DFT results

With r2SCAN meta-GGA, we obtain for monoclinic P21/c ZrO2 with 3.12% cation-site Ca doping and 1.56% of O sites vacant for charge compensation (stress-free, one quasi-random Zr31CaO63 cell) (remark: not checked against measurements) a calculated energy gap (counting any defect levels) of 4.2 eV.
With transition-state theory on rev-vdW-DF2//r2SCAN+rVV10, we obtain for the etch step (*Ge)(*GeH)(*Si)Si(OH) + H2O(g) → (*Ge)(*GeH)Si(OH)2 + *SiH (H2O breaking the Si-Si back bond) on H-terminated Si0.5Ge0.5(100)-(2×1) with one H per dimer atom (at the Si that starts bonded to O at 1.66, Si at 2.36, Ge at 2.40 and Ge at 2.47 Å, whose 2.36 Å bond breaks, 1.22 nm² cell) (remark: r2SCAN+rVV10 missed its lab check on barriers; one random arrangement of the alloy) a log10 reaction rate (s⁻¹ per free site, from gas, 1 Torr, 25 °C) of -15.8, a log10 reaction rate (s⁻¹ per free site, from gas, 1 Torr, 250 °C) of -8.2, a log10 reaction rate (s⁻¹ per free site, from gas, 1 Torr, 600 °C) of -4.0, a log10 k (k in s⁻¹, reaction from the adsorbed state, 25 °C) of -13.3, a log10 k (k in s⁻¹, reaction from the adsorbed state, 250 °C) of -2.7 and a log10 k (k in s⁻¹, reaction from the adsorbed state, 600 °C) of 3.0.
Calculations on an unsupported 8-cation-layer (001) slab cleaved from ferroelectric o-HfO2 (Pca21) (polar axis c, in-plane lattice relaxed, with areas as cut, bare, faces named by its polarization as cut) with r2SCAN+rVV10 (remark: not checked against measurements; the film left that phase as it relaxed, and what it became depends on the search) yield an average nearest-neighbour bond length in cation plane 7 starting from the polarisation's positive face of 2.108 Å and an average nearest-neighbour bond length in cation plane 8 starting from the polarisation's positive face of 2.048 Å.
With r2SCAN+rVV10, we obtain for rutile TiO2 with 1 Zr for Ti in 8 formula units ((101) film clamped to the lattice of RuO2, space group P-1) (remark: not checked against measurements; for one orientation of the dopants) an ECN of Zr of 6, a max. Zr displacement from ideal site of 0.00 Å and a max. O displacement from ideal site of 0.16 Å.